Compound	Symmetry	Case	Method	Remark	Result	experiment
CsBiSSe	R3m	-1.6% biaxial strain in the (0001) plane	PBEsol	doubtful	harmonic average of the effective mass of holes over crystal directions 0.650 m0	-
monoclinic H4MnO2Cl2	C2/m	+3% uniaxial strain parallel to [001]	LDA+U	not the ground state; doubtful	harmonic average of the effective mass of holes over crystal directions 1.340 m0	-
trigonal Pb3Cd3SSe5	P3m1	-	r²SCAN	-	harmonic average of the effective mass of holes over crystal directions 1.109 m0	-
monoclinic ordered Hf0.25Zr0.75O2	C2/m	-	PBEsol	-	harmonic average of the effective mass of holes over crystal directions 1.946 m0	-
y-Y2Si2O7	-	+2% equibiaxial strain in (001)	r²SCAN	doubtful	harmonic average of the effective mass of holes over crystal directions 4.408 m0	-
monoclinic Ca2SiO4	P21/m	-	revTPSS	doubtful	harmonic average of the effective mass of holes over crystal directions 2.655 m0	-
trigonal Bi2InGaC2O2	P3m1	at the lattice parameters of Y2InGaC2O2	r²SCAN	-	harmonic average of the effective mass of holes over crystal directions 0.641 m0; modulus of rigidity (Hill average) 40.61 GPa; VRH Young's modulus 113.5 GPa; second-order elastic constant C11 245.5 GPa; second-order elastic constant C12 148.9 GPa	-
rhombohedral CoSnCl6	R-3	-	N12	doubtful	harmonic average of the effective mass of holes over crystal directions 3.707 m0	-
Zn2In3AlO8	R-3m	-	r²SCAN	doubtful	harmonic average of the effective mass of holes over crystal directions 1.441 m0	-
PbIn2SnO6	R-3	at 3 GPa	HSE06	doubtful	harmonic average of the effective mass of holes over crystal directions 1.425 m0	-
triclinic C10H2F4O2S	P-1	-	LDA	doubtful	harmonic average of the effective mass of holes over crystal directions 8.416 m0	-
cubic LiNbRhIn	F-43m	-	r²SCAN	-	harmonic average of the effective mass of holes over crystal directions 0.309 m0; modulus of rigidity (Hill average) 69.93 GPa; VRH Young's modulus 181.4 GPa; second-order elastic constant C11 212.1 GPa; second-order elastic constant C12 117.8 GPa	-
trigonal CdS	P3m1	-	r²SCAN	-	harmonic average of the effective mass of holes over crystal directions 0.370 m0	CdS (wurtzite, P63mc): hole mass = 0.8 m_e
rhombohedral Ni3ZnO7	R-3	+1% equibiaxial strain in (0001)	PBEsol	doubtful	harmonic average of the effective mass of holes over crystal directions 5.381 m0	-
triclinic PdTe2Br6	P-1	at 6 GPa	rVV10	doubtful: the gap is so narrow that the bands may be inverted	harmonic average of the effective mass of holes over crystal directions 0.558 m0	-
LiCuZnHfS4	P222	+1% uniaxial strain along [010]	r²SCAN	-	harmonic average of the effective mass of holes over crystal directions 1.433 m0; E(ε) − E(0) 0.156 meV/atom; axial stress under uniaxial loading (tensile positive) 0.336 GPa	-
Li2ZnSi	F-43m	-	mTASK	-	harmonic average of the effective mass of holes over crystal directions 0.126 m0	-
monoclinic Cu2HgAl2S5	Cm	-	PBEsol	-	harmonic average of the effective mass of holes over crystal directions 0.454 m0	-
trigonal Hf4ZrS6Se4	P3m1	-	rev-vdW-DF2	-	harmonic average of the effective mass of holes over crystal directions 0.307 m0	-
triclinic TlC4O2F2	P-1	-1.5% uniaxial strain parallel to [010]	PBEsol	doubtful	harmonic average of the effective mass of holes over crystal directions 2.848 m0	-
tetragonal Ga2Te5	I4/m	+2% uniaxial strain parallel to [100]	mBJ	doubtful	harmonic average of the effective mass of holes over crystal directions 0.514 m0	-
orthorhombic Ca2GeSb2	Cmc21	-	AK13	-	harmonic average of the effective mass of holes over crystal directions 0.349 m0	-
tetragonal BaZrN2	P4/nmm	uniaxial [001] strain of +3%, laterally clamped	r2SCAN+rVV10	-	harmonic average of the effective mass of holes over crystal directions 0.545 m0; E(ε) − E(0) 6.238 meV/atom; axial stress under uniaxial loading (tensile positive) 3.782 GPa	-
monoclinic K2Se5	C2/m	at 1 GPa	MGGAC	-	harmonic average of the effective mass of holes over crystal directions 0.510 m0	-
monoclinic BaAl2ZrO6	P21/c	-2.4% equibiaxial strain in (001)	r²SCAN	-	harmonic average of the effective mass of holes over crystal directions 1.472 m0; E(ε) − E(0) 9.809 meV/atom; direction-averaged in-plane stress σip (positive for tension) -4.695 GPa	-
monoclinic Ba2La2Cu2Se3S3	Pm	+4.5% equibiaxial strain in (001)	r²SCAN	doubtful	harmonic average of the effective mass of holes over crystal directions 2.217 m0	-
triclinic C6H4ClNO2	P-1	at 1.5 GPa	LDA	-	harmonic average of the effective mass of holes over crystal directions 1.976 m0	-
monoclinic C6H2Cl2O4	P21/c	+2% equibiaxial strain in (001)	rVV10	-	harmonic average of the effective mass of holes over crystal directions 2.909 m0; E(ε) − E(0) 0.863 meV/atom; direction-averaged in-plane stress σip (positive for tension) 0.537 GPa	-
GaAsO4	P21/c	-	vdW-DF-cx	-	harmonic average of the effective mass of holes over crystal directions 1.366 m0	-
rhombohedral ZnSnO3	R32	-	r²SCAN	-	harmonic average of the effective mass of holes over crystal directions 1.659 m0; modulus of rigidity (Hill average) 61.09 GPa; VRH Young's modulus 164.6 GPa; second-order elastic constant C11 288.4 GPa; second-order elastic constant C12 159.4 GPa	-
K3SeO4F	P-43m	on the lattice of K3TeO4F	r²SCAN	doubtful	harmonic average of the effective mass of holes over crystal directions 6.162 m0	-
1T-Lu2CCl2	P-3m1	-	mBEEF	-	harmonic average of the effective mass of holes over crystal directions 1.064 m0	-